Calculated properties

a Σ7 twist (0001) grain boundary in Ru
functional: r2SCAN
boundary energy γ: 1.181 J m-2
excess free volume: 0.120 Å
area-specific resistance: 0.615 fΩ m²

Σ5 coincidence-site-lattice (100) twist boundary in copper
functional: r2SCAN
boundary energy γ: 0.827 J m-2
excess free volume: 0.307 Å
area-specific resistance: 0.159 fΩ m²

form II of the molybdenum Σ19(116) grain boundary
functional: PET-MAD (a learned potential)
boundary energy γ: 2.072 J m-2
excess free volume: 0.0662 Å